First-principles data

r²SCAN predicts that a Ga atom (bonded to 4 O; 3.74 Å from the defect) at interstitial H (charge -1; as H on metal; nearest metals In at 1.8 Å, Ga at 2.4 Å, Zn at 2.6 Å, Zn at 2.7 Å and Ga at 3.3 Å) in amorphous indium gallium zinc oxide with an atomic ratio of In:Ga:Zn = 1:1:4 (remark: not checked against measurements; a learned potential made the glass; usually not the lowest form at this charge; without the cell's charged background, about 0.2 eV higher per unit of positive charge; with the core hole its sign may differ) has an initial-state Ga 1s binding-energy shift (relative to its element's mean in the defect-free film) of -0.60 eV and an initial-state Ga 1s binding-energy shift (relative to the same atom without the defect) of -0.07 eV.
r²SCAN gives a Ga atom (bonded to 4 O; 2.95 Å from the defect) at an O vacancy holding one H (charge +1; as H on metal; the missing O was bonded to 3 Ga; nearest metals Ga at 1.8 Å, Ga at 2.3 Å, Ga at 2.8 Å, Ga at 3.0 Å and Ga at 3.1 Å) in amorphous In-Ga-Zn oxide (In:Ga:Zn = 1:4:1) (remark: not checked against measurements; a learned potential made the glass; without the cell's charged background, about 0.2 eV higher per unit of positive charge; with the core hole its sign may differ) an initial-state Ga 1s binding-energy shift (relative to its element's mean in the defect-free film) of 0.42 eV and an initial-state Ga 1s binding-energy shift (relative to the same atom without the defect) of 0.27 eV.
r²SCAN predicts that a Ga atom (neighbours O at 1.83, 1.83 and 1.84 Å; H at 1.63 Å; nearest metal Ga at 2.79 Å; 1.63 Å from the defect) at an O vacancy holding one H (charge +1; as H on metal; the missing O was bonded to 2 Ga and 2 Zn; nearest metals Ga at 1.8 Å, Zn at 2.0 Å, Ga at 2.5 Å, Zn at 2.7 Å and Zn at 2.9 Å) in amorphous Ga-Zn oxide (Ga:Zn = 1:1) (remark: not checked against measurements; a learned potential made the glass; without the cell's charged background, about 0.2 eV higher per unit of positive charge; with the core hole its sign may differ) has an initial-state Ga 1s binding-energy shift (relative to its element's mean in the defect-free film) of 0.20 eV and an initial-state Ga 1s binding-energy shift (relative to the same atom without the defect) of 0.40 eV.
r²SCAN predicts that a Ga atom (bonded to 4 O; 3.41 Å from the defect) at an O vacancy holding one H (charge +1; as H on metal; the missing O was bonded to 2 Ga and 1 Zn; nearest metals Ga at 1.8 Å, Zn at 2.0 Å, Ga at 2.5 Å, Zn at 3.1 Å and Ga at 3.3 Å) in amorphous gallium zinc oxide with an atomic Ga:Zn ratio of 2:1 (remark: not checked against measurements; a learned potential made the glass; without the cell's charged background, about 0.2 eV higher per unit of positive charge; with the core hole its sign may differ) has an initial-state Ga 1s binding-energy shift (relative to its element's mean in the defect-free film) of 0.32 eV and an initial-state Ga 1s binding-energy shift (relative to the same atom without the defect) of 0.06 eV.
r²SCAN predicts that a Ga atom (bonded to 5 O; 3.73 Å from the defect) at interstitial H (charge +1; as a hydroxyl; nearest metals Ga at 2.4 Å, Ga at 2.5 Å, Ga at 2.5 Å, Ga at 2.6 Å and Zn at 2.8 Å) in low-density a-InGaZnO₄ (ρ = 5.24 g/cm³) (remark: not checked against measurements; a learned potential made the glass; without the cell's charged background, about 0.2 eV higher per unit of positive charge; with the core hole its sign may differ) has an initial-state Ga 1s binding-energy shift (relative to its element's mean in the defect-free film) of 0.16 eV and an initial-state Ga 1s binding-energy shift (relative to the same atom without the defect) of 0.06 eV.
r²SCAN gives a Ga atom (neighbours O at 1.84, 1.85 and 1.88 Å; H at 1.56 Å; nearest metal Ga at 3.09 Å; 1.56 Å from the defect) at an O vacancy holding one H (charge -1; as H on metal; the missing O was bonded to 1 In, 1 Ga and 1 Zn; nearest metals Ga at 1.7 Å, In at 2.1 Å, Zn at 2.5 Å, Ga at 2.9 Å and Ga at 3.1 Å) in amorphous indium gallium zinc oxide with an atomic ratio of In:Ga:Zn = 1:2:1 (remark: not checked against measurements; a learned potential made the glass; it may ionize in a larger cell; metals trap two of the electrons, and in HSE06 such forms are almost never as stable as charge +1; without the cell's charged background, about 0.2 eV higher per unit of positive charge; with the core hole its sign may differ) an initial-state Ga 1s binding-energy shift (relative to its element's mean in the defect-free film) of -0.05 eV and an initial-state Ga 1s binding-energy shift (relative to the same atom without the defect) of 0.28 eV.
r²SCAN predicts that a Ga atom (bonded to 5 O; 2.90 Å from the defect) at an O vacancy holding one H (charge -1; as H on metal; the missing O was bonded to 3 Ga; nearest metals Ga at 1.3 Å, Ga at 1.8 Å, Ga at 2.5 Å, Ga at 3.0 Å and Ga at 3.1 Å) in Ga₂O₃ in the amorphous phase (remark: not checked against measurements; a learned potential made the glass; metals trap two of the electrons, and in HSE06 such forms are almost never as stable as charge +1; without the cell's charged background, about 0.2 eV higher per unit of positive charge; with the core hole its sign may differ) has an initial-state Ga 1s binding-energy shift (relative to its element's mean in the defect-free film) of 0.26 eV and an initial-state Ga 1s binding-energy shift (relative to the same atom without the defect) of 0.14 eV.
r²SCAN gives a Ga atom (bonded to 4 O; 3.92 Å from the defect) at interstitial H (charge -1; as H on metal; nearest metals In at 1.8 Å, In at 2.0 Å, Ga at 2.8 Å, In at 3.0 Å and In at 3.6 Å) in amorphous indium gallium oxide with an atomic In:Ga ratio of 1:2 (remark: not checked against measurements; a learned potential made the glass; usually not the lowest form at this charge; includes a lasting rearrangement of the glass; without the cell's charged background, about 0.2 eV higher per unit of positive charge; with the core hole its sign may differ) an initial-state Ga 1s binding-energy shift (relative to its element's mean in the defect-free film) of 0.13 eV and an initial-state Ga 1s binding-energy shift (relative to the same atom without the defect) of -0.03 eV.
r²SCAN gives a Ga atom (bonded to 4 O; 3.95 Å from the defect) at interstitial H (charge -1; as H on metal; nearest metals Ga at 1.6 Å, Zn at 1.8 Å, Ga at 3.0 Å, Ga at 3.3 Å and Zn at 3.4 Å) in amorphous indium gallium zinc oxide with an atomic ratio of In:Ga:Zn = 1:3:2 (remark: not checked against measurements; a learned potential made the glass; usually not the lowest form at this charge; without the cell's charged background, about 0.2 eV higher per unit of positive charge; with the core hole its sign may differ) an initial-state Ga 1s binding-energy shift (relative to its element's mean in the defect-free film) of -0.14 eV and an initial-state Ga 1s binding-energy shift (relative to the same atom without the defect) of -0.27 eV.
r²SCAN predicts that a Ga atom (bonded to 4 O; 3.78 Å from the defect) at an O vacancy holding one H (charge -1; as H on metal; the missing O was bonded to 3 In and 1 Ga; nearest metals In at 1.7 Å, Ga at 2.2 Å, In at 2.2 Å, Ga at 2.5 Å and Ga at 3.5 Å) in amorphous indium gallium oxide with an atomic In:Ga ratio of 2:1 (remark: not checked against measurements; a learned potential made the glass; metals trap two of the electrons, and in HSE06 such forms are almost never as stable as charge +1; without the cell's charged background, about 0.2 eV higher per unit of positive charge; with the core hole its sign may differ) has an initial-state Ga 1s binding-energy shift (relative to its element's mean in the defect-free film) of 0.00 eV and an initial-state Ga 1s binding-energy shift (relative to the same atom without the defect) of -0.31 eV.
r²SCAN gives a Ga atom (bonded to 4 O; 3.62 Å from the defect) at an O vacancy (charge +2; the missing O was bonded to 2 In, 1 Ga and 1 Zn; nearest metals Zn at 1.9 Å, In at 2.3 Å, In at 2.5 Å, Ga at 2.5 Å and Ga at 3.6 Å) in amorphous indium gallium zinc oxide with an atomic ratio of In:Ga:Zn = 10:1:1 (remark: not checked against measurements; a learned potential made the glass; without the cell's charged background, about 0.2 eV higher per unit of positive charge; with the core hole its sign may differ) an initial-state Ga 1s binding-energy shift (relative to its element's mean in the defect-free film) of -0.12 eV and an initial-state Ga 1s binding-energy shift (relative to the same atom without the defect) of 0.00 eV.
r²SCAN predicts that a Ga atom (bonded to 4 O; 3.88 Å from the defect) at interstitial H (charge -1; as a hydroxyl; nearest metals Zn at 2.5 Å, Ga at 2.5 Å, Ga at 2.6 Å, Ga at 2.8 Å and Ga at 3.2 Å) in amorphous indium gallium zinc oxide with an atomic ratio of In:Ga:Zn = 2:3:1 (remark: not checked against measurements; a learned potential made the glass; metals trap two of the electrons, and in HSE06 such forms are almost never as stable as charge +1; without the cell's charged background, about 0.2 eV higher per unit of positive charge; with the core hole its sign may differ) has an initial-state Ga 1s binding-energy shift (relative to its element's mean in the defect-free film) of 0.20 eV and an initial-state Ga 1s binding-energy shift (relative to the same atom without the defect) of 0.21 eV.
r²SCAN gives a Ga atom (bonded to 6 O; 3.68 Å from the defect) at interstitial H (charge -1; as H on metal; nearest metals Ga at 1.5 Å, Ga at 2.5 Å, In at 2.5 Å, Ga at 3.0 Å and Ga at 3.2 Å) in amorphous indium gallium oxide with an atomic In:Ga ratio of 1:5 (remark: not checked against measurements; a learned potential made the glass; usually not the lowest form at this charge; includes a lasting rearrangement of the glass; without the cell's charged background, about 0.2 eV higher per unit of positive charge; with the core hole its sign may differ) an initial-state Ga 1s binding-energy shift (relative to its element's mean in the defect-free film) of -0.07 eV and an initial-state Ga 1s binding-energy shift (relative to the same atom without the defect) of 0.00 eV.
r²SCAN predicts that a Ga atom (with a share of the trapped electrons; neighbours O at 1.85, 1.88 and 1.91 Å; nearest metal Ga at 2.48 Å; 3.45 Å from the defect) at interstitial H (charge -1; as a hydroxyl; nearest metals Ga at 2.6 Å, Zn at 2.7 Å, Ga at 3.1 Å, Ga at 3.2 Å and Ga at 3.3 Å) in amorphous gallium zinc oxide with an atomic Ga:Zn ratio of 5:1 (remark: not checked against measurements; a learned potential made the glass; metals trap two of the electrons, and in HSE06 such forms are almost never as stable as charge +1; includes a lasting rearrangement of the glass; without the cell's charged background, about 0.2 eV higher per unit of positive charge; with the core hole its sign may differ) has an initial-state Ga 1s binding-energy shift (relative to its element's mean in the defect-free film) of -0.13 eV and an initial-state Ga 1s binding-energy shift (relative to the same atom without the defect) of 0.48 eV.
r²SCAN predicts that a Ga atom (bonded to 4 O; to 5 O without the defect; 2.45 Å from the defect) at an O vacancy (charge +2; the missing O was bonded to 3 In and 1 Ga; nearest metals In at 2.2 Å, In at 2.3 Å, In at 2.4 Å, Ga at 2.4 Å and In at 3.1 Å) in amorphous indium gallium zinc oxide with an atomic ratio of In:Ga:Zn = 4:1:1 (remark: not checked against measurements; a learned potential made the glass; without the cell's charged background, about 0.2 eV higher per unit of positive charge; with the core hole its sign may differ) has an initial-state Ga 1s binding-energy shift (relative to its element's mean in the defect-free film) of 0.17 eV and an initial-state Ga 1s binding-energy shift (relative to the same atom without the defect) of 0.26 eV.
r²SCAN predicts that a Ga atom (bonded to 6 O; 3.30 Å from the defect) at an O vacancy holding two H (charge +2; as one H on metal and a hydroxyl; the missing O was bonded to 1 In and 2 Ga; nearest metals Ga at 1.6 Å, In at 2.1 Å, Ga at 2.7 Å, Ga at 3.0 Å and In at 3.2 Å) in amorphous indium gallium oxide with an atomic In:Ga ratio of 1:1 (remark: not checked against measurements; a learned potential made the glass; without the cell's charged background, about 0.2 eV higher per unit of positive charge; with the core hole its sign may differ) has an initial-state Ga 1s binding-energy shift (relative to its element's mean in the defect-free film) of -0.03 eV and an initial-state Ga 1s binding-energy shift (relative to the same atom without the defect) of 0.06 eV.